Computed values

## silver sulfide (Ag₂S) (space group Cmcm, No. 63), (010) facet, 14.8 Å thick film
PBE+D3(BJ) results
calculated band gap: 1.22 eV
lab value: bulk Ag2S (α, acanthite, P21/c): band gap = 0.9 eV (300 K, direct)